First-principles data

formula & symmetry & system & functional & remark & result \\
\hline
InGaZnO₄ (amorphous, quench rate = 3 K/ps) & - & O atom (bonded to 1 In, 1 Ga and 2 Zn at 1.83 to 2.17 Å), defect-free quenched configuration #2 & r2SCAN meta-GGA & such values missed their lab check; a learned potential made the glass & quadrupole coupling C_Q of ¹⁷O 3.28 MHz; field-gradient asymmetry η 0.65 \\
rutile SnO2 & P42/mnm & N on O's site next to interstitial H, charge 0, atom: N with 1 H at 1.03 Å, 3 Sn at 2.10 to 2.12 Å and 1 O at 2.69 Å, part of the defect & HSE06 ΔSCF on r2SCAN geometries & such values missed their lab check & core-level N 1s binding-energy shift (relative to N on O's site at charge -1) 2.24 eV \\
HfH₂Cl + Cl⁻ channel of DEA to gaseous HfH₂Cl₂ & - & - & CCSD(T)//ωB97X-D3(BJ) & not checked against measurements & thermochemical threshold energy at 0 K 1.99 eV \\
Si(110) covered with hydrogen except at the reacting site & - & loss peak (mostly the Si-H stretch of SiH bonded to Ge and two Si) in the infrared difference spectrum (after less before, reacting groups only, field normal to the surface, 20 cm-1 line width) of the step GeH3* → GeH* + H2(g) (at two bonded surface atoms (Ge-GeH3 and Ge-H)), lateral cell size 1.3 nm² & r2SCAN+rVV10 & the product may have lower forms & harmonic wavenumber 2149 cm-1 \\
ferroelectric orthorhombic zirconium dioxide & - & cerium incorporated on the zirconium sublattice & HSE06 hybrid DFT & - & distance from the Ce atom to its nearest neighbour, O (charge +2) 2.10 Å; displacement of the Ce atom from the lattice site (charge +2) 0.17 Å; distance from the Ce atom to its nearest neighbour, O (charge 0) 2.11 Å; displacement of the Ce atom from the lattice site (charge 0) 0.09 Å; distance from the Ce atom to its nearest neighbour, O (charge -1) 2.22 Å; displacement of the Ce atom from the lattice site (charge -1) 0.12 Å \\
slab model of the cubic HfO₂ (110) surface (Fm-3m, free-standing, 5 cation layers) & - & clean surface, symmetry-constrained & r2SCAN+rVV10 & not checked against measurements; keeps its phase only while its symmetry is held; the k-mesh can miss a band edge & ionisation energy (mean of both faces) 4.91 eV; electron affinity (mean of both faces) 1.58 eV; computed band gap (counting any surface states) 3.3 eV \\
Ti on Mo's site beside O on S's site in free-standing monolayer 2H-MoS2 & - & - & dielectric-dependent range-separated hybrid r2SCAN & - & most stable charge with Fermi level in mid gap -1 e; highest stable charge 1 e; lowest stable charge -2 e \\
a free-standing (100) film of 8 cation layers cut from non-polar orthorhombic (Pbcn) Hf0.5Zr0.5O2 & - & indexed on a 4.9 × 5.7 × 5.2 Å cell, Hf and Zr in alternate planes, bare & PBEsol on r2SCAN+rVV10 geometries & not checked against measurements & surface energy (mean of both faces) 1.9 J/m2; energy relative to the bulk monoclinic (P21/c) phase 576.1 meV per cation; energy of the crystal that it was cut from relative to the bulk monoclinic (P21/c) phase 146.2 meV per cation; magnitude of the difference between its faces' vacuum levels 0.00 eV \\
C at the Rh(111)/bilayer graphene coincidence interface & - & area per solute 0.81 nm², commensurate at 13:16 surface cells, twist angle of 13.9°, in-plane strains of -1.6% and -1.6% in the graphene & RPBE+D4 & the same calculation in r2SCAN missed its lab check; an idealized interface, with no sites tried inside the graphene & Rice-Wang change in the work of separation per solute atom (negative if embrittling) (solute on the Rh fracture surface) -0.32 eV \\
LiCu2Ge & Fm-3m & - & TASK & not checked against measurements & Fermi surface area summed over both spins 32.6 Å⁻²; mean Fermi velocity 11.8 ×10⁵ m/s; density of states at the Fermi level 0.217 states/(eV atom) \\
reaction SiH2N(C(CH3)(NCH3))(CH3)* → Me-amd* + SiH2* on CoSi(100) & - & Me-amd: N,N'-dimethylacetamidinate & non-spin-polarized r2SCAN+rVV10//rev-vdW-DF2 in VASP & the same calculation in rev-vdW-DF2 missed its lab check; these minima needn't be the lowest & forward barrier from the local minimum just before the transition state 0.095 eV; reverse barrier from the local minimum just after the transition state 0.164 eV \\
the gas-phase dissociative ionization e⁻ + GaMe2(SMe) → GaMe2 + SMe⁺ + 2 e⁻ & - & - & CCSD(T)//ωB97X-D3(BJ) & not checked against measurements & thermochemical threshold energy at 0 K 12.87 eV \\
a-InZnO (In:Zn = 1:5) & - & O atom (bonded to 1 In and 3 Zn; 3.94 Å from the defect) at interstitial H (charge -1; as a hydroxyl; nearest metals Zn at 2.3 Å, Zn at 2.3 Å, Zn at 2.6 Å, Zn at 2.7 Å and Zn at 2.9 Å) & r2SCAN meta-GGA & not checked against measurements; a learned potential made the glass; it may ionize in a larger cell; metals trap two of the electrons, and in HSE06 such forms are almost never as stable as charge +1; without the cell's charged background, about 0.2 eV higher per unit of positive charge; with the core hole its sign may differ & initial-state O 1s binding-energy shift (relative to its element's mean in the defect-free film) -0.04 eV; initial-state O 1s binding-energy shift (relative to the same atom without the defect) -0.23 eV \\
Ru(0001) slab with H adatoms in threefold fcc sites at full monolayer coverage & - & C atom (bonded to O, and to Ru of the surface) of intact adsorbed CO, surface coverage 0.99 nm⁻² & RPBE ΔSCF on r2SCAN+rVV10 geometries & not checked against measurements & core-level C 1s binding-energy shift (relative to C bonded to O in gaseous CO, after adding the adsorbate-free surface's work function) -5.39 eV \\
ScF3(100) at its fivefold site & - & reaction Sc(NMe2)* + F* + Ga(NMe2)3(g) → Sc(NMe2)2* + GaF(NMe2)2(g) at a top Sc atom (originally bonded to 5 F), 1.62 nm² cell & r2SCAN+rVV10 & not checked against measurements; a state may be metastable & reaction energy of the ligand's uptake 0.79 eV \\
a layer of atomic H on the W(110) surface & - & 15.8 H atoms/nm² & RPBE on rescaled rev-vdW-DF2 geometries & the same calculation in rev-vdW-DF2 missed its lab check on pure metals & mean adsorption energy per H atom (H taken from gaseous ½ H2, negative if exothermic) -0.52 eV \\
amorphous SiBCN with 8 at.% H (Si₂₈B₂₄N₅₄C₈H₁₀ model) & - & reaction B-C + NH3 → B-NH2 + H-C of one molecule with one B-C bond, at one 1.64 Å bond picked for a low transition state and for a low product, with the attacked B bonded to 1 N and 2 C, and the leaving C to 2 B and 2 Si at angles of 91°, 117° and 121° to the bond, with the molecule beside it, before it reacts & r2SCAN+rVV10 & the glass is a bond-switching model & distance from the attacked B to the leaving C 1.73 Å; distance from the attacked B to the molecule's N 1.60 Å; distance from the molecule's N to the transferred H 1.03 Å; distance from the leaving C to the transferred H 2.90 Å \\
the aqueous reaction HF + Zn(OH)(OZn(OH)(H2O)2)(H2O)2 → ZnF(OH)(H2O)2 + Zn(OH)2(H2O)2 & - & undissociated molecules at 1 mol/L in pure water, no explicit solvent & r2SCAN-D4/SMD//B3LYP-D4 & checked against only a few measurements; the continuum hydrates HF too weakly & Gibbs energy of reaction at 25 °C 8.8 kJ/mol \\
N on O's site in amorphous In-Ga-Zn oxide (In:Ga:Zn = 1:4:1) & - & at an O site originally bonded to Ga at 1.83 Å, Ga at 1.92 Å, Ga at 2.15 Å & HSE06 hybrid DFT & a learned potential made the glass; not checked against measurements, and a related check on crystals missed; a single hole may be bound too weakly; one site in one model; includes a lasting rearrangement of the glass & effective correlation energy U -0.42 eV \\
conversion of adsorbed CH₂CCHC and adsorbed oxygen into adsorbed CHCCHC and adsorbed OH on Rh(111) & - & - & optB88-vdW//rev-vdW-DF2 & not checked against measurements & reaction energy (each species adsorbed separately) 0.38 eV \\
bare Ru(0001) surface relative to amorphous SiO₂ with 4.1 OH nm⁻² & - & initial uptake of (1,3-cyclohexadiene)(p-cymene)ruthenium after the inhibitor aniline (100 Pa; a full layer wherever it stays), partial pressure of the precursor: 10 Pa & transition-state theory on optB88-vdW//r2SCAN+rVV10 (no better than guessing on published processes) & r2SCAN+rVV10 missed its lab check on sticking probabilities; first steps on ideal surfaces, not a film's selectivity; one patch of a glass that a learned potential made; the limits are for a further step that takes 1 s or no time; the slab has a lower form; this approach missed its lab check on selectivity; uptake on Ru(0001) may be too high; uptake on SiO2 may be too low & lower limit of log10 of the uptake rate on Ru(0001) over that on SiO2 (150 °C) -1.3; lower limit of log10 of the uptake rate on Ru(0001) over that on SiO2 (250 °C) -2.3; lower limit of log10 of the uptake rate on Ru(0001) over that on SiO2 (350 °C) -2.6; upper limit of log10 of the uptake rate on Ru(0001) over that on SiO2 (150 °C) 2.8; upper limit of log10 of the uptake rate on Ru(0001) over that on SiO2 (250 °C) 4.9; upper limit of log10 of the uptake rate on Ru(0001) over that on SiO2 (350 °C) 5.7 \\
a 6-atom Ni cluster on monolayer 1T-HfS2 & - & unreacted with the surface & DFT (PBEsol) & the same calculation in r2SCAN+rVV10 missed its lab check; a larger cell may hold a lower, longer shape; rests on an intact structure that is metastable against reacting with the surface; the flat form isn't level & energy of the heaped or upright form less the flat-lying form 1.02 eV \\
reactant complex of the gas-phase reaction HfCp2Cl2 + SiF(OH)(OSiH3)2 → Hf(OSiF(OSiH3)2)CpCl2 + CpH & - & singlet; second reactant: a molecular model of a silanol beside a fluoride; surface modeled: silica & PBE0-D3(BJ)//ωB97X-D3(BJ) & not checked against measurements & enthalpy at 298 K relative to the separated reactants -43.4 kJ/mol \\
Ta (tantalum) & Im-3m & freestanding [110]-oriented nanowire, 1.09 nm in diameter,, 24-atom repeat unit, axial transport at 300 K & RPBE on rescaled r2SCAN geometries & not checked against measurements; functionals differ widely on its moments & ballistic conductance (Fermi level shifted by -0.2 eV) 8.11 G₀; ballistic conductance (Fermi level shifted by -0.1 eV) 11.5 G₀; ballistic conductance (Fermi level shifted by +0.1 eV) 10.3 G₀; ballistic conductance (Fermi level shifted by +0.2 eV) 7.08 G₀ \\
gaseous Al(OH) & - & name: hydroxoaluminium & ωB97M-V//ωB97X-D3(BJ) & not checked against measurements & vertical ionization energy 9.16 eV; adiabatic ionization energy 9.06 eV \\
formation of Hf(N(CH₃)₂)F₃ and SiH₃F from HfF₄ and SiH₃N(CH₃)₂ by gas-phase ligand exchange & - & - & PW6B95-D3(BJ)//ωB97X-D3(BJ) & not checked against measurements & reaction enthalpy at 298 K 21.6 kJ/mol \\
a-InZnO (In:Zn = 1:2) & - & O atom (bonded to 3 Zn; 1.53 Å from the defect) at interstitial H (charge +1; as a hydroxyl; nearest metals Zn at 2.3 Å, Zn at 2.4 Å, In at 2.4 Å, Zn at 2.4 Å and In at 2.8 Å) & r2SCAN meta-GGA & not checked against measurements; a learned potential made the glass; without the cell's charged background, about 0.2 eV higher per unit of positive charge; with the core hole its sign may differ & initial-state O 1s binding-energy shift (relative to its element's mean in the defect-free film) -0.25 eV; initial-state O 1s binding-energy shift (relative to the same atom without the defect) 0.34 eV \\
gas-phase dissociation HfF4(NCMe) → HfF3(NCMe) + F & - & NCMe: acetonitrile & B2GP-PLYP-D3(BJ)//ωB97X-D3(BJ) & not checked against measurements & bond dissociation energy at 0 K 6.60 eV \\
reaction ZrCl2* → ZrCl* + Cl* on Si-terminated ZrSi2(021) (axes c < a < b) & - & - & rev-vdW-DF2 & this method puts whole depositions too far uphill & reaction energy (each species adsorbed separately) 0.06 eV \\
Ti₆Ge₅ & Ibam & r²SCAN geometry, c < a < b setting & DFT (PBEsol) & - & mean Fermi velocity 1.76 ×10⁵ m/s \\
gaseous RuF & - & name: ruthenium monofluoride & ωB97M-V//ωB97X-D3(BJ) & - & ground-state spin multiplicity 4 \\
Ti2CN & I41/amd & Ru migration by the vacancy mechanism, an ordered alloy, on Ti's site, paired with a vacancy of Ti & RPBE on r2SCAN geometries & not checked against measurements; activation energies built on it missed their lab check & migration barrier (in all three dimensions) 3.82 eV; top of the highest hop in which the guest moves (above the lowest guest-vacancy pair) 3.90 eV \\